First-principles data

NiSnTeO6 [P-31c], (0001) surface, ending in 3 O over NiTe, from the bulk band edges by HSE06 => electron affinity χ 7.72 eV
MnCN2 [R-3m, No. 166], (10-14)-oriented surface, N termination above MnC, from the bulk band edges by HSE06 => electron affinity χ 2.44 eV